* AgHgSI (Pmma): r2SCAN+D4 ρ 6.65 g cm⁻³, E_hull (compound itself excluded from the hull) -8 meV atom⁻¹; vs lab value: AgHgSI (high-temperature orthorhombic): density = 6.7 g/cm³ (X-ray density)